With r2SCAN+rVV10, we obtain for triclinic Pd19Ga2Te30Br6 [P-1, triclinic] a bulk elastic modulus of 41 GPa.
Calculations on triclinic Ca7CuZn8O16 [P1, triclinic] with r2SCANh (remark: the magnetic order is undecided) yield a net magnetic moment μ of 0.03 μ_B/atom.
With evGW0, we obtain for orthorhombic Sr4SiTeSe [I212121, orthorhombic] a calculated bandgap of 1.74 eV.
Calculations on tetragonal VSiO(PO4)2 [P4/ncc, tetragonal] with r2SCAN+U (remark: the magnetic order is undecided) yield a net magnetic moment μ of 0.00 μ_B/atom.
With HSE06+D3, we obtain for triclinic Ag2CuPSe4 [P1, triclinic] (NSP calculation) an enthalpy of formation of -0.17 eV atom⁻¹.
Calculations on monoclinic NaBaLaWO6 [Pc, monoclinic] with HSE06 hybrid DFT yield a calculated bandgap of 4.82 eV.
Calculations on tetragonal Ta2W2As [I4/mmm, tetragonal] with r2SCAN meta-GGA yield a bulk elastic modulus of 236 GPa.
Calculations on Ca15Ir16In8 [Pmm2] (no spin) with r2SCAN meta-GGA yield a calculated bandgap of 0.00 eV.
With a learned potential (on structures that it relaxed and DFT didn't), we obtain for FeAsO4 [P3121] (ion: H, by: interstitial, directions: 3) an Em (H_i, 3D, MLIP) of 0.27 eV.
Calculations on interstitial H in CuHgBeAlTe4 [Pc] with the study of a defect (r2SCAN+rVV10, against HSE06's band edges) yield a defect formation energy E_f (EF at midgap, most favorable chemical potentials) of 1.52 eV.
Calculations on orthorhombic Ba7Ge2S6 [Imm2, orthorhombic] with r2SCAN meta-GGA yield a bulk elastic modulus of 38 GPa.
With r2SCAN meta-GGA, we obtain for Fe4BAs2 [I4/mcm] an average surface energy γ_avg of the Wulff particle of 0.65 J/m², a surface area fraction of the dominant form on the equilibrium crystal shape of 81 %, a degree of flatness of the equilibrium particle shape of 1, an elongation of the crystal's equilibrium form of 2.32, a sphericity of the Wulff shape of 0.77 and a formation energy of a 5 nm nanoparticle of -0.016 eV atom⁻¹.
Calculations on tetragonal Ru4Zn2SnGe(112) [P4/mmm, tetragonal] with r2SCAN+rVV10 yield a surface formation energy of 2.02 J/m².
Calculations on Sr3TeO6 [Pa-3] with DFT (PBEsol) yield a ρ_calc of 5.31 g cm⁻³ and an energy relative to competing phases of 100 meV per atom.
Calculations on Sr3PtSn2O9 [P21/c] with r2SCAN meta-GGA yield an enthalpy of formation of -2.21 eV atom⁻¹.
With r2SCAN meta-GGA, we obtain for monoclinic TlV3S6 [Cm, monoclinic] an average volume per atom of 22.7 Å3/atom.
Calculations on orthorhombic Li3Pd2H3 [Pmmm, orthorhombic] with r2SCAN meta-GGA yield a ρ_calc of 4.71 g cm⁻³, a cohesive energy of the solid of 2.88 eV atom⁻¹ and a density of states at the Fermi level of 0.164 per eV per atom.
Calculations on tetragonal CdBeTe2 [P-4m2, tetragonal] with r2SCAN+rVV10 yield an average volume per atom of 28.1 Å3/atom.
With r2SCAN meta-GGA, we obtain for the (10-1) face of monoclinic zirconium diphosphide (ZrP2) [C2/m, monoclinic] an E_vac − EF of 4.85 eV.
With r2SCAN meta-GGA, we obtain for the (114) surface of Ta3B4 [Immm] an E_vac − EF of 3.95 eV.
Calculations on tetragonal Ca2As [I4/mmm, tetragonal] (NSP calculation) with r2SCAN meta-GGA yield a ρ_calc of 3.14 g cm⁻³, a cohesive energy of the solid of 3.47 eV atom⁻¹ and a density of states at the Fermi level of 0.169 per eV per atom.
With r2SCAN meta-GGA, we obtain for monoclinic Na4LiCu5O6F2 [P21/m, monoclinic] an enthalpy of formation of -1.46 eV atom⁻¹.
With r2SCAN+rVV10, we obtain for monoclinic CdZn2Cl5 [C2/m, monoclinic] a bulk elastic modulus of 20 GPa.
Calculations on K2Zn3H8 [Pc] with r2SCAN meta-GGA yield a calculated bandgap of 4.14 eV.